Relaxed structures from a DFT study of Si at the coincidence interface of Cu(111) with Ti(0001)

They can include metastable forms and reference structures, such as a clean host or a free molecule. Learned potentials proposed many of the starting structures, and made any amorphous part.

A slab (Cu84SiTi36, net moment 8.4 μB), relaxed in r2SCAN with the first 21 atoms held:
121
Lattice="7.5846 4.379 0 -7.5846 4.379 0 0 0 34.55" pbc="T T F"
Ti -0.796 1.485 13.37
Ti -3.325 2.944 13.371
Ti 1.732 2.944 13.371
Ti -5.853 4.404 13.387
Ti -0.796 4.404 13.387
Ti 4.26 4.404 13.387
Ti -3.324 5.863 13.37
Ti 1.732 5.863 13.37
Ti -0.796 7.323 13.371
Cu -2.06 2.221 15.617
Cu 0.474 2.211 15.617
Cu 2.997 2.221 15.617
Cu -3.33 4.401 15.617
Cu 1.726 4.401 15.617
Cu 6.783 4.401 15.617
Cu -2.054 6.59 15.617
Cu 0.468 6.6 15.617
Cu 3.002 6.59 15.617
Cu -5.853 4.404 15.825
Cu -0.796 4.404 15.825
Cu 4.26 4.404 15.825
Si 1.714 1.842 4.785
Ti 0.144 0.132 6.314
Ti 2.515 4.205 6.317
Ti 0.062 2.937 6.409
Ti -5.014 3.001 6.412
Ti -2.481 7.315 6.426
Ti -2.47 4.416 6.456
Ti -2.526 1.471 6.643
Ti 0.045 5.887 6.615
Ti -4.952 5.846 6.954
Ti -0.672 1.472 8.698
Ti -3.39 3.058 8.71
Ti -0.837 4.309 8.717
Ti 4.164 4.276 8.689
Ti 1.867 5.835 8.653
Ti -0.841 7.45 8.675
Ti 1.635 3.073 8.834
Ti -5.942 4.235 8.8
Ti -3.121 5.863 8.802
Ti -2.492 1.462 11.1
Ti -5.008 5.835 11.068
Ti 0.047 5.854 11.091
Ti 0.058 0.033 11.157
Ti -5.022 2.946 11.165
Ti 0.017 2.952 11.167
Ti 5.101 2.967 11.163
Ti -2.458 4.395 11.175
Ti 2.593 4.416 11.156
Cu -0.792 1.487 17.744
Cu -3.321 5.866 17.744
Cu 1.736 5.866 17.744
Cu 1.736 1.506 17.785
Cu -4.569 3.667 17.785
Cu -2.073 3.667 17.786
Cu 0.487 3.666 17.785
Cu 2.983 3.667 17.786
Cu 5.544 3.666 17.784
Cu -0.793 5.885 17.785
Cu 4.264 5.885 17.784
Cu 0.455 8.046 17.786
Cu 0.47 0.758 19.836
Cu -0.792 2.943 19.836
Cu 4.264 2.943 19.836
Cu -4.583 5.137 19.836
Cu -2.058 5.137 19.836
Cu 0.474 5.137 19.836
Cu 2.998 5.137 19.836
Cu 5.53 5.137 19.836
Cu 1.736 7.322 19.836
Cu -3.321 2.947 19.853
Cu 1.736 2.947 19.854
Cu -0.793 7.326 19.853
Cu -2.056 2.216 21.907
Cu 0.47 2.216 21.907
Cu 3.001 2.216 21.907
Cu -5.849 4.406 21.902
Cu -3.321 4.407 21.907
Cu -0.793 4.406 21.902
Cu 1.735 4.407 21.907
Cu 4.263 4.405 21.902
Cu 6.792 4.407 21.907
Cu -2.058 6.595 21.907
Cu 0.472 6.595 21.907
Cu 2.998 6.595 21.907
Cu -0.79 1.488 23.973
Cu 1.738 1.488 23.971
Cu -4.583 3.678 23.971
Cu -2.054 3.678 23.971
Cu 0.474 3.678 23.971
Cu 3.002 3.678 23.971
Cu 5.53 3.678 23.971
Cu -3.318 5.867 23.973
Cu -0.79 5.867 23.971
Cu 1.738 5.867 23.973
Cu 4.266 5.867 23.971
Cu 0.474 8.057 23.971
Cu 0.477 0.76 26.03
Cu -3.315 2.949 26.03
Cu -0.787 2.95 26.03
Cu 1.741 2.949 26.03
Cu 4.269 2.95 26.03
Cu -4.579 5.139 26.03
Cu -2.051 5.139 26.03
Cu 0.477 5.139 26.03
Cu 3.005 5.139 26.03
Cu 5.533 5.139 26.031
Cu -0.787 7.328 26.03
Cu 1.741 7.329 26.03
Cu -2.051 2.22 28.072
Cu 0.477 2.22 28.073
Cu 3.005 2.22 28.072
Cu -5.844 4.409 28.072
Cu -3.315 4.409 28.072
Cu -0.787 4.409 28.072
Cu 1.741 4.409 28.072
Cu 4.269 4.409 28.072
Cu 6.797 4.409 28.072
Cu -2.051 6.598 28.073
Cu 0.477 6.598 28.072
Cu 3.005 6.598 28.072

A slab (Cu84SiTi36, net moment 8.4 μB), relaxed in r2SCAN with the first 21 atoms held:
121
Lattice="7.5846 4.379 0 -7.5846 4.379 0 0 0 34.55" pbc="T T F"
Ti -0.796 1.485 13.37
Ti -3.325 2.944 13.371
Ti 1.732 2.944 13.371
Ti -5.853 4.404 13.387
Ti -0.796 4.404 13.387
Ti 4.26 4.404 13.387
Ti -3.324 5.863 13.37
Ti 1.732 5.863 13.37
Ti -0.796 7.323 13.371
Cu -2.06 2.221 15.617
Cu 0.474 2.211 15.617
Cu 2.997 2.221 15.617
Cu -3.33 4.401 15.617
Cu 1.726 4.401 15.617
Cu 6.783 4.401 15.617
Cu -2.054 6.59 15.617
Cu 0.468 6.6 15.617
Cu 3.002 6.59 15.617
Cu -5.853 4.404 15.825
Cu -0.796 4.404 15.825
Cu 4.26 4.404 15.825
Si 0.758 2.363 4.788
Ti 0.082 0.172 6.32
Ti 2.428 4.269 6.323
Ti -2.421 1.524 6.41
Ti 2.558 1.508 6.406
Ti 0.041 5.879 6.428
Ti -2.484 4.436 6.454
Ti -4.999 2.907 6.647
Ti 5.12 2.959 6.617
Ti 0 2.994 6.958
Ti -3.189 2.953 8.71
Ti -5.924 4.514 8.7
Ti 4.168 4.518 8.651
Ti 1.668 5.723 8.694
Ti -3.389 5.788 8.721
Ti -0.664 7.359 8.677
Ti -0.897 1.33 8.812
Ti 1.895 2.934 8.835
Ti -0.9 4.592 8.797
Ti -5.021 2.957 11.097
Ti 0.024 2.97 11.066
Ti 5.097 2.972 11.088
Ti -2.506 1.462 11.165
Ti -7.506 4.398 11.157
Ti -2.47 4.404 11.175
Ti 2.604 4.409 11.157
Ti -5.015 5.828 11.167
Ti 0.037 5.856 11.165
Cu -0.791 1.487 17.744
Cu -3.32 5.866 17.744
Cu 1.737 5.865 17.744
Cu 1.736 1.506 17.785
Cu -4.568 3.666 17.784
Cu -2.072 3.667 17.786
Cu 0.488 3.666 17.785
Cu 2.984 3.667 17.787
Cu 5.544 3.666 17.784
Cu -0.792 5.885 17.785
Cu 4.264 5.885 17.785
Cu 0.456 8.046 17.786
Cu 0.47 0.758 19.836
Cu -0.792 2.943 19.836
Cu 4.265 2.943 19.836
Cu -4.582 5.137 19.835
Cu -2.058 5.137 19.836
Cu 0.474 5.137 19.836
Cu 2.999 5.137 19.836
Cu 5.531 5.137 19.835
Cu 1.737 7.322 19.836
Cu -3.32 2.947 19.853
Cu 1.736 2.947 19.854
Cu -0.792 7.326 19.854
Cu -2.055 2.215 21.907
Cu 0.471 2.216 21.907
Cu 3.001 2.215 21.907
Cu -5.849 4.406 21.902
Cu -3.321 4.407 21.907
Cu -0.792 4.406 21.902
Cu 1.736 4.407 21.907
Cu 4.264 4.405 21.902
Cu 6.792 4.407 21.907
Cu -2.058 6.594 21.907
Cu 0.473 6.594 21.907
Cu 2.999 6.594 21.907
Cu -0.789 1.488 23.973
Cu 1.739 1.488 23.971
Cu -4.582 3.678 23.971
Cu -2.054 3.677 23.971
Cu 0.474 3.678 23.971
Cu 3.003 3.677 23.971
Cu 5.531 3.678 23.971
Cu -3.317 5.867 23.973
Cu -0.79 5.867 23.971
Cu 1.739 5.867 23.973
Cu 4.267 5.867 23.971
Cu 0.475 8.056 23.971
Cu 0.478 0.76 26.031
Cu -3.315 2.949 26.03
Cu -0.787 2.95 26.031
Cu 1.742 2.949 26.03
Cu 4.27 2.949 26.03
Cu -4.579 5.139 26.03
Cu -2.05 5.139 26.031
Cu 0.478 5.139 26.03
Cu 3.006 5.139 26.031
Cu 5.534 5.139 26.03
Cu -0.787 7.328 26.03
Cu 1.742 7.328 26.031
Cu -2.051 2.219 28.072
Cu 0.477 2.219 28.073
Cu 3.005 2.219 28.072
Cu -5.843 4.409 28.072
Cu -3.315 4.409 28.073
Cu -0.787 4.409 28.072
Cu 1.742 4.409 28.073
Cu 4.27 4.409 28.072
Cu 6.798 4.409 28.073
Cu -2.051 6.598 28.073
Cu 0.477 6.598 28.072
Cu 3.005 6.598 28.073

A slab (Cu84SiTi36, net moment 6.4 μB), relaxed in r2SCAN with the first 21 atoms held:
121
Lattice="7.5846 4.379 0 -7.5846 4.379 0 0 0 34.55" pbc="T T F"
Ti -0.796 1.485 13.37
Ti -3.325 2.944 13.371
Ti 1.732 2.944 13.371
Ti -5.853 4.404 13.387
Ti -0.796 4.404 13.387
Ti 4.26 4.404 13.387
Ti -3.324 5.863 13.37
Ti 1.732 5.863 13.37
Ti -0.796 7.323 13.371
Cu -2.06 2.221 15.617
Cu 0.474 2.211 15.617
Cu 2.997 2.221 15.617
Cu -3.33 4.401 15.617
Cu 1.726 4.401 15.617
Cu 6.783 4.401 15.617
Cu -2.054 6.59 15.617
Cu 0.468 6.6 15.617
Cu 3.002 6.59 15.617
Cu -5.853 4.404 15.825
Cu -0.796 4.404 15.825
Cu 4.26 4.404 15.825
Si -5.877 4.409 4.625
Ti 0.052 2.937 6.405
Ti -2.487 4.404 6.416
Ti 0.052 5.873 6.406
Ti -2.487 1.473 6.515
Ti 5.097 2.957 6.513
Ti 2.587 4.404 6.522
Ti -5.049 3.013 6.556
Ti -7.465 4.406 6.574
Ti -5.05 5.799 6.558
Ti -0.79 4.404 8.633
Ti -0.783 1.51 8.691
Ti 1.706 2.937 8.69
Ti -3.316 2.965 8.689
Ti 4.266 4.402 8.714
Ti -3.317 5.844 8.687
Ti 1.707 5.872 8.69
Ti -0.783 7.3 8.69
Ti -5.846 4.403 8.861
Ti 0.043 2.952 11.126
Ti -2.472 4.402 11.126
Ti 0.043 5.855 11.126
Ti 0.04 0.023 11.151
Ti -2.486 1.475 11.152
Ti 2.58 1.49 11.152
Ti -5.004 2.937 11.152
Ti 5.099 2.952 11.152
Ti 2.585 4.402 11.151
Cu -0.792 1.486 17.743
Cu -3.32 5.865 17.743
Cu 1.736 5.865 17.743
Cu 1.736 1.506 17.785
Cu -4.569 3.666 17.784
Cu -2.073 3.667 17.786
Cu 0.488 3.666 17.785
Cu 2.983 3.666 17.786
Cu 5.544 3.666 17.784
Cu -0.792 5.885 17.785
Cu 4.264 5.885 17.784
Cu 0.455 8.046 17.786
Cu 0.47 0.758 19.836
Cu -0.792 2.943 19.836
Cu 4.264 2.943 19.835
Cu -4.583 5.137 19.835
Cu -2.058 5.137 19.836
Cu 0.474 5.137 19.836
Cu 2.998 5.137 19.836
Cu 5.53 5.137 19.835
Cu 1.736 7.322 19.836
Cu -3.321 2.947 19.853
Cu 1.736 2.947 19.853
Cu -0.793 7.326 19.853
Cu -2.056 2.215 21.907
Cu 0.47 2.216 21.906
Cu 3 2.215 21.907
Cu -5.849 4.405 21.902
Cu -3.321 4.407 21.907
Cu -0.793 4.405 21.902
Cu 1.735 4.407 21.907
Cu 4.263 4.405 21.902
Cu 6.791 4.407 21.907
Cu -2.058 6.595 21.906
Cu 0.472 6.594 21.907
Cu 2.998 6.594 21.906
Cu -0.79 1.488 23.973
Cu 1.738 1.488 23.97
Cu -4.583 3.678 23.971
Cu -2.054 3.677 23.971
Cu 0.474 3.678 23.971
Cu 3.002 3.677 23.971
Cu 5.53 3.678 23.971
Cu -3.318 5.867 23.973
Cu -0.79 5.867 23.97
Cu 1.738 5.867 23.973
Cu 4.266 5.867 23.971
Cu 0.474 8.056 23.971
Cu 0.477 0.76 26.03
Cu -3.316 2.949 26.03
Cu -0.787 2.949 26.03
Cu 1.741 2.949 26.03
Cu 4.269 2.949 26.03
Cu -4.58 5.139 26.03
Cu -2.051 5.139 26.03
Cu 0.477 5.139 26.03
Cu 3.005 5.139 26.03
Cu 5.533 5.139 26.03
Cu -0.788 7.328 26.03
Cu 1.741 7.328 26.03
Cu -2.052 2.219 28.072
Cu 0.476 2.219 28.072
Cu 3.005 2.219 28.072
Cu -5.844 4.409 28.072
Cu -3.316 4.409 28.072
Cu -0.788 4.409 28.072
Cu 1.741 4.409 28.072
Cu 4.269 4.409 28.072
Cu 6.797 4.409 28.072
Cu -2.052 6.598 28.072
Cu 0.477 6.598 28.072
Cu 3.005 6.598 28.072
